Calculated properties

| Crystal | Space group | Method | Bulk modulus B [GPa] |
|---|---|---|---|
| CoFeO(BO3) warwickite | Pnma | r²SCAN+U | 167 |
| ZnIrNiBa | R3m | r2SCAN | 79 |
| AgAu5Ga | P4/mmm | r2SCAN | 128 |
| Ca4CrN4 | P-1 | r2SCAN | 98 |
| OsPS | P2₁/c | r2SCAN | 206 |
| FeInF6 | R-3 | r²SCAN+U | 23 |
| Ga₅Rh₂Ba | Immm | r2SCAN | 45 |
| Zr₃CrS₈ | R3̄m | r²SCAN+rVV10 | 38 |
| IrNiSe₄ | P2/m | r²SCAN+rVV10 | 69 |
| B1 HoSe | - | r2SCAN | 91 |
| V6O5F19 | P1 | r²SCAN+U+rVV10 | 30 |
| Al₄IrLa | Pmma | r2SCAN | 100 |
| MgAgAuGa | F-43m | r2SCAN | 95 |
| Mg5PdZn4 | P4/mmm | r2SCAN | 64 |
| Tm₂CaS₄ | Pnma | r2SCAN | 71 |
| SnZn₂Ti₃ | Cmmm | r2SCAN | 110 |
| Pd₉Ta₂Mg | I4/mmm | r2SCAN | 185 |
| LaPd4Ga2Al | R-3m | r2SCAN | 114 |
| Al₁₂Co₄Y₃ | P6₃/mmc | r2SCAN | 121 |
| BaPd3Al5 | Cmcm | r2SCAN | 92 |
| IrPS | P2₁3 | r2SCAN | 204 |
| Cu₄IrSc₅ | P4/mmm | r2SCAN | 108 |
| Ga₂La₂Ca | P4/mbm | r2SCAN | 46 |
| IrRhBa₂Si₂ | P4̄m2 | r²SCAN+rVV10 | 37 |